β-silicon carbide, Li_{C}, charge state +1, 2 unpaired electrons, off-site Li resembling a vacancy-interstitial pair, free-carrier scattering neglected, defect concentration 1 × 10²⁰ cm⁻³
functional: PBEsol (partly with r²SCAN force constants) + T-matrix and Boltzmann transport
remark: the same calculation in r2SCAN missed its lab check on dopants that give free carriers; the defect's scattering is probably a little low; leaves out scattering by the defect's spin or reorientation; may not be converged in the phonon mesh; from a small supercell, whose images affect the defect strongly; rough, as an atom is too loosely held to be harmonic; sensitive to a small gap between the defect's levels
k_L (T = 300 K, boundary scattering length 20 nm): 25.9 W/m·K
k_L (T = 300 K, boundary scattering length 100 nm): 48.6 W/m·K
k_L (T = 300 K, boundary scattering length 1000 nm): 64.2 W/m·K